PET-OMat-S+D3(BJ) (machine-learned potential) run on CsRbLa2O4 [P-6m2] finished: C44 = 17.57 GPa, ν (Hill average) = 0.295, longitudinal wave speed cL in a polycrystal = 4.376 km s⁻¹, transverse acoustic velocity vT in polycrystalline form = 2.360 km s⁻¹, θD from the mean sound velocity = 287.8 K
MACE-MPA-0 (machine-learned potential) run on Sn3SiGe3C3 [Cm] finished: formation energy = 0.50 eV atom⁻¹